Calculated properties

compound	space group	case	method	remark	isotropic ¹³⁷Ba hyperfine coupling a [MHz]	anisotropic ¹³⁷Ba hyperfine parameter b (A∥ = a + 2b) [MHz]
monoclinic HfO2	P21/c	Ba on Hf's site next to Ta on Hf's site, charge -2, spin 1/2, about C1 symmetry, nucleus: Ba with 7 O at 2.36 to 2.59 Å, part of the defect, 3.35 Å from the atom with the most spin	PBEsol on HSE06 geometries	the isotropic part lacks core polarization	-2.82	0.61